{"compound": "Rb2Sc2Sb2S", "space_group": "I4/mmm", "method": "HSE06 hybrid DFT", "computed bandgap energy [eV]": 0.00}
{"compound": "cesium rubidium tungsten sulfide CsRbWS₄", "space_group": "P2₁/m, #11", "method": "HSE06 hybrid DFT", "computed bandgap energy [eV]": 3.00}